DFT results

| compound | space group | functional | result | measured |
|---|---|---|---|---|
| monoclinic RbLiCaBr₄ | P2₁/m, monoclinic | r2SCAN+rVV10 | cell volume per atom 30.4 Å3/atom | - |
| rhombohedral LaIn₄SnS₈ | R3m, rhombohedral | r2SCAN+rVV10 | orbital-resolved DOS at EF for S 3p (eV⁻¹ per S atom) 0.097 | - |
| Ag2In2Te3S | C2 | HSE06 | calculated band-gap energy 1.06 eV | - |
| hexagonal NdAuSb | P6₃/mmc, hexagonal | r2SCAN | E_f -1.05 eV atom⁻¹ | - |
| tetragonal ordered VW₀.₅Mo₂.₅ | I4/mmm, tetragonal | r2SCAN | interband contribution to ε2 at 3 eV 21; interband contribution to ε2 at 5 eV 19 | - |
| orthorhombic Ho(TeO₃)Cl | Pnma, orthorhombic | r2SCAN | hole mass along the a-axis 2.8 m₀; hole effective mass along the c axis 5.1 m₀; hole effective mass along the b axis 9.9 m₀ | - |
| rhombohedral Cs₂U₃ReO₁₂ | R-3m, rhombohedral | r2SCAN+U | calculated minimum direct band gap 1.26 eV; bandgap calculated with spin–orbit coupling (SOC) 1.00 eV | - |
| CH4Co2O7P2 | C2/c | r2SCAN+rVV10 | number of electrons in occupied 3p states per P atom 1.2; occupied P 3p band center relative to the valence band maximum -7.13 eV; number of electrons in occupied 2p states per O atom 5.1; occupied O 2p band center relative to the valence band maximum -5.12 eV | - |
| cubic BeTe | F-43m, cubic | HSE06 | calculated minimum direct band gap 4.48 eV; bandgap calculated with spin–orbit coupling (SOC) 2.38 eV; calculated Eg^dir (with SOC) 4.12 eV | smallest direct gap 4.2 eV, band gap 2.8 eV |
| orthorhombic NaInP₂S₆ | Fdd2, orthorhombic | r2SCAN+rVV10 | nearest-neighbour P–S distance 2.02 angstrom; nearest-neighbour In–S distance 2.58 angstrom; nearest-neighbour Na–S distance 2.85 angstrom | - |
| MgIn2VO6 | P1 | r2SCAN+U | site-averaged V spin moment (incl. induced contributions) 1 Bohr magnetons | - |
| orthorhombic IrAg₂Zn₈ | Immm, orthorhombic | r2SCAN | lightness (L*) 79; a* 2; colour coordinate b* -1; C* (CIELAB color) 3 | - |